DFT results

With transition-state theory on r2SCAN+rVV10, we obtain for the reaction O-H* + MoO2Br2 → O-MoO2Br* + HBr on methylated amorphous SiO2 with 2.8 Si-CH3/nm² and 1.4 OH/nm² (model of SiOCH) (1.45 nm² slab cell, gas phase at 10 Pa) (remark: this method missed its lab check on sticking probabilities; one patch of a glass that a learned potential made; the slab may have a lower form) an Arrhenius activation energy referenced to the adsorbed state at 250 °C of 0.73 eV, a log10 of the frequency factor for reaction of the adsorbed molecule in s⁻¹ at 250 °C of 12.3, a log10(k/s⁻¹) from the adsorbed state at 250 °C of 5.2, a lg(k_rev/s⁻¹), T = 250 °C of 7.3 and a log10 γ (γ = reaction probability per collision) at 250 °C of -6.5.
Calculations on the reaction Hf(NEtMe)4 → C12H31HfN4* + H* (by C-H scission; Hf(NEtMe)4 = tetrakis(ethylmethylamido)hafnium) at a full inhibitor layer of acetic acid (bound by AcOH → C2H3O2* + ½ H2; 7.6 per nm²) on bare Ru(0001) surface (1.57 nm² slab cell, gas phase at 10 Pa) with transition-state theory on r2SCAN+rVV10 (remark: not checked against measurements; from a constrained structure, not a true saddle; the inhibitors move aside, over an unknown barrier; with estimated vibrations) yield an Arrhenius activation energy referenced to the adsorbed state at 250 °C of 3.44 eV, a log10 of the frequency factor for reaction of the adsorbed molecule in s⁻¹ at 250 °C of 9.7, a log10(k/s⁻¹) from the adsorbed state at 250 °C of -23.4 and a log10 γ (γ = reaction probability per collision) at 250 °C of -38.0.
With transition-state theory on r2SCAN+rVV10, we obtain for the reaction CF3COOH → O2CCF3* + H* (opening one of the surface's Si-N bonds) on NH2/NH-terminated amorphous Si3N4 (4.3 NH2/nm², 4.3 NH/nm²) (1.16 nm² slab cell, gas phase at 10 Pa) (remark: this method missed its lab check on sticking probabilities; its edge-sharing tetrahedra may be unusually reactive; one patch of a glass that a learned potential made; the slab has a lower form; with estimated vibrations) an Arrhenius activation energy referenced to the adsorbed state at 250 °C of 0.04 eV, a log10 of the frequency factor for reaction of the adsorbed molecule in s⁻¹ at 250 °C of 12.6, a log10(k/s⁻¹) from the adsorbed state at 250 °C of 12.1, a lg(k_rev/s⁻¹), T = 250 °C of 7.1 and a log10 of the forward rate per site in s⁻¹ at 250 °C, ignoring the reverse reaction of 4.3.
With transition-state theory on r2SCAN+rVV10, we obtain for the reaction O-H* + MoO2Cl2 → O-MoO2Cl* + HCl at a full inhibitor layer of hexafluoroacetylacetone (enol) (bound by Hhfac + OH* → C5HO2F6* + H2O; 2.7 per nm²) on amorphous Al2O3 with 7.2 OH/nm² (1.11 nm² slab cell, gas phase at 10 Pa) (remark: not checked against measurements; one patch of a glass that a learned potential made; the slab has a lower form; with estimated vibrations) an Arrhenius activation energy referenced to the adsorbed state at 400 °C of 1.06 eV, a log10 of the frequency factor for reaction of the adsorbed molecule in s⁻¹ at 400 °C of 11.6, a log10(k/s⁻¹) from the adsorbed state at 400 °C of 3.7, a lg(k_rev/s⁻¹), T = 400 °C of 9.0 and a log10 γ (γ = reaction probability per collision) at 400 °C of -10.2.